Computed values

crystal, system, theory, remark, ¹¹⁵In quadrupolar coupling constant C_Q [MHz]
InGaZnO4 in a low-density amorphous state at 5.24 g/cm³, "In atom (bonded to 5 O; 3.34 Å from the defect) at interstitial H (charge -1; as H on metal; nearest metals Ga at 1.6 Å, Zn at 1.7 Å, In at 3.3 Å, Ga at 3.4 Å and In at 3.4 Å)", LAK on r2SCAN geometries, "such values missed their lab check, which had only other elements; a learned potential made the glass; usually not the lowest form at this charge", -50